Simulation summary

Formula  Symmetry  System  Method  Distance from the Co atom to its nearest neighbour, Al (charge +1) [Å]  Distance from the Co atom to its nearest neighbour, P (charge 0) [Å]
Al3GaP4  P-43m  Co interstitial defect, ordered alloy  HSE06 hybrid DFT  2.49  2.39